Cr$_3$FeSi$_4$ in R3 / RPBE / density of states within about 0.2 eV of the Fermi energy 0.704 states/eV per atom / spin polarization P close to the Fermi level -8.04 % / maximum site-projected spin moment 0.866 Bohr magnetons
AgGaOTe in R3m / GGA-PBE / density of states within about 0.2 eV of the Fermi energy 0.303 states/eV per atom
CoNiPdRu in Pmmm, in the unit cell of FeCoPdNi / GGA-PBE (remark: doubtful) / density of states within about 0.2 eV of the Fermi energy 1.520 states/eV per atom
Ca2Hf2SiCl5 in Immm / vdW-DF2 (remark: doubtful) / density of states within about 0.2 eV of the Fermi energy 0.375 states/eV per atom
Nb$_3$W$_2$ in Fmmm, under biaxial strain of +2% in the (001) plane / GGA-PBE / density of states within about 0.2 eV of the Fermi energy 0.769 states/eV per atom
Cu$_3$Pt in Pm$\bar{3}$m / r²SCAN / density of states within about 0.2 eV of the Fermi energy 0.393 states/eV per atom / mean Fermi speed 6.578 10⁵ m/s
face-centered cubic ruthenium metal / DFT-LDA / density of states within about 0.2 eV of the Fermi energy 1.021 states/eV per atom / mean Fermi speed 7.117 10⁵ m/s
Al (aluminium) in Ia$\bar{3}$d / DFT-LDA / density of states within about 0.2 eV of the Fermi energy 0.735 states/eV per atom
Ag$_8$CsY in C2/m, in the unit cell of CsYZn$_8$ / r²SCAN / density of states within about 0.2 eV of the Fermi energy 0.391 states/eV per atom
MoSe$_4$Ti in P$\bar{6}$m2 / DFT-LDA / density of states within about 0.2 eV of the Fermi energy 0.248 states/eV per atom
DyO$_6$PbSbSr in F$\bar{4}$3m / r²SCAN+D3(BJ) / density of states within about 0.2 eV of the Fermi energy 0.668 states/eV per atom / spin polarization P close to the Fermi level -100 % / maximum site-projected spin moment 4.832 Bohr magnetons
C2GeSi in C2/m / GFN1-xTB (tight binding) / density of states within about 0.2 eV of the Fermi energy 0.205 states/eV per atom
AlAs$_2$Ga in P$\bar{3}$m1 / optB88-vdW / density of states within about 0.2 eV of the Fermi energy 0.441 states/eV per atom / mean Fermi speed 6.693 10⁵ m/s
NbP$_2$Ta in P3m1 / rev-vdW-DF2 (remark: doubtful) / density of states within about 0.2 eV of the Fermi energy 0.419 states/eV per atom
Fe$_2$NiPt in C2/m / GGA-PBE / density of states within about 0.2 eV of the Fermi energy 0.853 states/eV per atom / mean Fermi speed 3.115 10⁵ m/s / spin polarization P close to the Fermi level -60.57 % / maximum site-projected spin moment 2.766 Bohr magnetons
Pt$_2$Se$_6$Ti in P$\bar{3}$m1 / GGA-PBEsol / density of states within about 0.2 eV of the Fermi energy 0.272 states/eV per atom
KNaTa2S6 in P4/mmm, at 2 GPa / GGA-PBE (remark: doubtful) / density of states within about 0.2 eV of the Fermi energy 0.301 states/eV per atom
NiRuSiSn in Pmn2$_1$, under biaxial strain of +0.8% in the (100) plane / DFT-LDA / density of states within about 0.2 eV of the Fermi energy 0.454 states/eV per atom
Si$_3$Sn in Fm$\bar{3}$m / GGA-PBE / density of states within about 0.2 eV of the Fermi energy 0.616 states/eV per atom / mean Fermi speed 11.32 10⁵ m/s
CHf$_3$N$_3$Zr in I4mm / GGA-PBEsol / density of states within about 0.2 eV of the Fermi energy 0.261 states/eV per atom
Re3Si in Pm-3n / BLYP / density of states within about 0.2 eV of the Fermi energy 0.974 states/eV per atom
Sr2TiNbO6 in P4/mmm, +2.4% biaxial strain in the (110) plane / GGA-PBEsol / density of states within about 0.2 eV of the Fermi energy 0.219 states/eV per atom / E$_{strained}$ − E$_{unstrained}$ 16.09 meV atom⁻¹ / mean in-plane stress (negative in compression) 8.545 GPa
NbSi$_2$Ta$_2$Zr in Amm2, pressurized to 6 GPa / GGA-PBE / density of states within about 0.2 eV of the Fermi energy 0.682 states/eV per atom
Fe$_2$O$_6$SrZr in P4/mmm, pressurized to 6 GPa / r²SCAN (remark: doubtful: the run may have ended in a false, metastable or unconverged electronic or spin state) / density of states within about 0.2 eV of the Fermi energy 0.398 states/eV per atom / spin polarization P close to the Fermi level -49.71 % / maximum site-projected spin moment 2.056 Bohr magnetons
Fe (elemental iron) in Fm$\bar{3}$m / r²SCAN (remark: doubtful) / density of states within about 0.2 eV of the Fermi energy 1.565 states/eV per atom / mean Fermi speed 3.829 10⁵ m/s / shear modulus (VRH average) 190.7 GPa / Young's modulus E in the Hill approximation 477.1 GPa / C$_{11}$ 465.8 GPa / C$_{12}$ 245.6 GPa [observed: Fe (Im-3m): Young's modulus = 211 GPa (electrolytic iron); Fe (α, Im-3m): shear modulus = 80 GPa (298 K)]
AuLi$_2$Sn in F$\bar{4}$3m, in the unit cell of Li$_2$AuGe / PBEsol+D3(BJ) / density of states within about 0.2 eV of the Fermi energy 0.211 states/eV per atom / mean Fermi speed 11.71 10⁵ m/s
Mo$_3$NbW$_2$ in C2/m, under biaxial strain of +1.6% in the (010) plane / r²SCAN / density of states within about 0.2 eV of the Fermi energy 0.438 states/eV per atom / E$_{strained}$ − E$_{unstrained}$ 10.21 meV atom⁻¹ / mean in-plane stress (negative in compression) 6.382 GPa
HfS$_8$W in P422 / revTPSS / density of states within about 0.2 eV of the Fermi energy 0.289 states/eV per atom
Mn$_3$Sn$_2$V$_3$ in Amm2, under biaxial strain of +0.8% in the (001) plane / GGA-PBEsol / density of states within about 0.2 eV of the Fermi energy 0.871 states/eV per atom / spin polarization P close to the Fermi level 21.91 % / maximum site-projected spin moment 1.481 Bohr magnetons / E$_{strained}$ − E$_{unstrained}$ 1.040 meV atom⁻¹ / mean in-plane stress (negative in compression) 1.732 GPa
Ag7In3 in P3m1, -0.75% biaxial strain in the (0001) plane / PBE+D3(BJ) / density of states within about 0.2 eV of the Fermi energy 0.328 states/eV per atom / mean in-plane stress (negative in compression) -1.087 GPa
Co$_3$Mo$_2$Ni$_3$ in P4mm, in the unit cell of Fe$_2$Co$_3$Ni$_3$ / GGA-PBEsol / density of states within about 0.2 eV of the Fermi energy 1.123 states/eV per atom
NbO$_4$Ti in Cmmm / DFT-LDA / density of states within about 0.2 eV of the Fermi energy 0.594 states/eV per atom